Task: estimate the PBEsol result for the (0001) dhcp Au surface (12.0 Å film).
Answer: density of states within about 0.2 eV of the Fermi level 0.319 states/eV per atom

Q: What does PBEsol give for Hg2AsI (R3m)?
A: The density of states within about 0.2 eV of the Fermi level is 0.095 states/eV per atom.

Task: estimate the PBE result for SnTi3 (No. 221).
Answer: density of states within about 0.2 eV of the Fermi level 1.419 states/eV per atom and mean Fermi velocity 1.840 10⁵ m/s

Q: What does PBE give for the (11-20) CuCoSi4 surface (No. 166) (5.8 Å film)?
A: The density of states within about 0.2 eV of the Fermi level is 0.521 states/eV per atom.

Task: estimate the PBEsol result for the (001) Bi2Ni surface (No. 12) (16.4 Å film).
Answer: density of states within about 0.2 eV of the Fermi level 0.538 states/eV per atom

Task: estimate the RPBE result for the (001) PbMg surface (No. 12) (21.4 Å film).
Answer: density of states within about 0.2 eV of the Fermi level 0.433 states/eV per atom

Task: estimate the RPBE result for the (0001) Sn surface (No. 194) (23.0 Å film, hydrogen-capped) (remark: doubtful).
Answer: density of states within about 0.2 eV of the Fermi level 0.023 states/eV per atom

Q: What does PBE+D3(BJ) give for a 2D sheet of WNbS4 (No. 8) (2 layers)?
A: The density of states within about 0.2 eV of the Fermi level is 0.486 states/eV per atom.

Task: estimate the PBEsol result for MoW2GeSi5 (No. 8).
Answer: density of states within about 0.2 eV of the Fermi level 0.097 states/eV per atom

Task: estimate the rSCAN result for a (11-20) surface slab of Ti (about 9 Å thick, with Ta for the outermost Ti).
Answer: density of states within about 0.2 eV of the Fermi level 1.456 states/eV per atom

Task: estimate the LDA (VWN) result for 2H-NbSe2 (No. 194).
Answer: density of states within about 0.2 eV of the Fermi level 0.938 states/eV per atom

Q: What does LDA give for the (11-20) MoZrN2 surface (No. 187) (8.8 Å film)?
A: The density of states within about 0.2 eV of the Fermi level is 0.502 states/eV per atom.